crystal & case & theory & remark & result \\
\hline
ZnO (P63mc) with Nb on 2.08% of the Zn sites (8.8×10²⁰ cm⁻³) & periodic array of neutral dopants, at the undoped r2SCAN lattice, site symmetry m & DFT (r2SCAN) & the same calculation in HSE06 missed its lab check; another form is close in energy, and other methods may prefer it & relative change in optical effective mass due to spin-orbit coupling for the undoped host with rigid bands at the same electron density 0.0 % \\
GaN in the P63mc structure containing 6.1×10²⁰ tin impurities per cubic centimeter on 1.39% of the gallium lattice positions & host at its undoped r2SCAN lattice constants, with an ordered array of neutral impurities & DFT (r2SCAN) & the same calculation in HSE06 missed its lab check & relative change in optical effective mass due to spin-orbit coupling for the undoped host with rigid bands at the same electron density 0.0 % \\
3C-SiC:Sb (F-43m, [Sb] = 1.8×10²¹ cm⁻³, 3.7% of C sites) & host at its undoped r2SCAN lattice constants, with an ordered array of neutral impurities & DFT (r2SCAN) & the same calculation in HSE06 missed its lab check & relative change in optical effective mass due to spin-orbit coupling for the undoped host with rigid bands at the same electron density 0.0 % \\
SnO₂:Ta (P42/mnm, 2.08% of Sn sites, [Ta] = 5.7×10²⁰ cm⁻³) & host at its undoped r2SCAN lattice constants, with an ordered array of neutral impurities & DFT (r2SCAN) & the same calculation in HSE06 missed its lab check & relative change in optical effective mass due to spin-orbit coupling for the undoped host with rigid bands at the same electron density 0.0 % \\
GaAs (F-43m) with Cd on 1.56% of the Ga sites (3.4×10²⁰ cm⁻³) & periodic array of neutral dopants, at the undoped r2SCAN lattice & DFT (r2SCAN) & the same calculation in HSE06 missed its lab check & effect of spin-orbit interaction on the optical effective mass m*_opt (pure host, rigid bands, equal hole count) 23 % \\
F-43m SiGe host with aluminum incorporated at 1.56% of the silicon lattice positions (3.7×10²⁰ cm⁻³) & chemically ordered alloy, periodic neutral impurities, r2SCAN lattice of the undoped host & DFT (r2SCAN) & the same calculation in HSE06 missed its lab check & effect of spin-orbit interaction on the optical effective mass m*_opt (pure host, rigid bands, equal hole count) 14 % \\
gallium-doped silicon (Fd-3m) with a substitutional dopant concentration of 2.3×10²⁰ cm⁻³ (0.463 at.%) & host at its undoped r2SCAN lattice constants, with an ordered array of neutral impurities & DFT (r2SCAN) & the same calculation in HSE06 missed its lab check & effect of spin-orbit interaction on the optical effective mass m*_opt (pure host, rigid bands, equal hole count) 5 % \\
hexagonal SiC (4H, P6₃mc) containing 7.6×10²⁰ B atoms/cm³ in place of 1.56% of the Si atoms & periodic array of neutral dopants, site beside 4 C (hexagonal), at the undoped r2SCAN lattice, site symmetry 3m & DFT (r2SCAN) & the same calculation in HSE06 missed its lab check; another form is close in energy, and other methods may prefer it & effect of spin-orbit interaction on the optical effective mass m*_opt (pure host, rigid bands, equal hole count) 0.0 % \\
ZnO in the P63mc structure containing 5.9×10²⁰ aluminum impurities per cubic centimeter on 1.39% of the zinc lattice positions & host at its undoped r2SCAN lattice constants, with an ordered array of neutral impurities & DFT (r2SCAN) & the same calculation in HSE06 missed its lab check & relative change in optical effective mass due to spin-orbit coupling for the undoped host with rigid bands at the same electron density 0.0 % \\
ZnO in the P63mc structure containing 8.8×10²⁰ indium impurities per cubic centimeter on 2.08% of the zinc lattice positions & host at its undoped r2SCAN lattice constants, with an ordered array of neutral impurities & DFT (r2SCAN) & the same calculation in HSE06 missed its lab check & relative change in optical effective mass due to spin-orbit coupling for the undoped host with rigid bands at the same electron density 0.0 % \\
F-substituted SnO₂ (P42/mnm, O-site dopant fraction x = 2.08%, N_F = 1.1×10²¹ cm⁻³) & host at its undoped r2SCAN lattice constants, with an ordered array of neutral impurities & DFT (r2SCAN) & the same calculation in HSE06 missed its lab check & relative change in optical effective mass due to spin-orbit coupling for the undoped host with rigid bands at the same electron density 0.0 % \\
3C-SiC (F-43m) at a substitutional Te doping level of 4.5×10²⁰/cm³ (0.926% of C sites) & host at its undoped r2SCAN lattice constants, with an ordered array of neutral impurities & DFT (r2SCAN) & the same calculation in HSE06 missed its lab check & relative change in optical effective mass due to spin-orbit coupling for the undoped host with rigid bands at the same electron density 0.0 % \\
GaN (P63mc) with Te on 2.08% of the N sites (9.2×10²⁰ cm⁻³) & periodic array of neutral dopants, at the undoped r2SCAN lattice & DFT (r2SCAN) & the same calculation in HSE06 missed its lab check & relative change in optical effective mass due to spin-orbit coupling for the undoped host with rigid bands at the same electron density 0.0 % \\